Computed values

formula	space group	case	method	result
AuSn2Bi	C2/m	-	DFT (PBEsol)	density of states within about 0.4 eV of the Fermi level 0.515 states/eV per atom; highest zone-centre vibration of the computed cell 127.4 cm⁻¹
LaLuZrGa2	F222	-	vdW-DF-C09	density of states within about 0.4 eV of the Fermi level 1.048 states/eV per atom
Sr2MgAl2In	Cm	-	r2SCAN meta-GGA	density of states within about 0.4 eV of the Fermi level 0.419 states/eV per atom; highest zone-centre vibration of the computed cell 278.6 cm⁻¹; energy of mixing from Sr2MgIn3 and Sr2MgAl3 in the Cm structure 9.639 meV/atom
Sr2LaFeRu2O9	P-3m1	-	r²SCAN+rVV10	density of states within about 0.4 eV of the Fermi level 0.185 states/eV per atom; spin polarisation near the Fermi level -97.69 %; largest spin moment on one atom 3.855 μB
Ca5MgLa4	P2/m	-	HSE06 hybrid DFT	density of states within about 0.4 eV of the Fermi level 0.988 states/eV per atom
copper carbodiimide	Cmcm	-	DFT-LDA	density of states within about 0.4 eV of the Fermi level 0.545 states/eV per atom
CaLa2SnN	P4/mmm	-	SCAN+rVV10	density of states within about 0.4 eV of the Fermi level 0.443 states/eV per atom
Sn7Ge6Pb2Si	Pm	-	HISS	density of states within about 0.4 eV of the Fermi level 0.028 states/eV per atom; energy of mixing from Sn7Ge6Si3 and Sn7Ge6Pb3 in the Pm structure 11.17 meV/atom
LaHgHfAs3	P21/m	-	HISS	density of states within about 0.4 eV of the Fermi level 0.165 states/eV per atom
AuCaSb	F-43m	-	r2SCAN meta-GGA	density of states within about 0.4 eV of the Fermi level 0.073 states/eV per atom; highest zone-centre vibration of the computed cell 205.4 cm⁻¹
HfZr3Se6Te2	P3m1	-	rVV10	density of states within about 0.4 eV of the Fermi level 0.251 states/eV per atom; shear modulus (Hill average) 20.52 GPa; Young's modulus (Hill average) 50.98 GPa; elastic constant C11 90.95 GPa; elastic constant C12 20.16 GPa; elastic constant C13 12.70 GPa
Sc3CoAl3Ge2	P-62m	-	TM	density of states within about 0.4 eV of the Fermi level 0.347 states/eV per atom
Y4Ti4Si3Ge	I4mm	-	r2SCAN meta-GGA	density of states within about 0.4 eV of the Fermi level 0.942 states/eV per atom; highest zone-centre vibration of the computed cell 307.0 cm⁻¹; energy of mixing from YTiGe and YTiSi in the P4/nmm structure -0.255 meV/atom
In3S2	C2/m	-	vdW-DF-cx	density of states within about 0.4 eV of the Fermi level 0.199 states/eV per atom
Ga3N2As	P3m1	-2% biaxial strain in the (10-10) plane	HSEsol	density of states within about 0.4 eV of the Fermi level 0.052 states/eV per atom; energy relative to the unstrained cell 10.37 meV/atom; mean in-plane stress, positive in tension -5.890 GPa
NbWO4	Pm	-	HSE06+D3(BJ)	density of states within about 0.4 eV of the Fermi level 0.245 states/eV per atom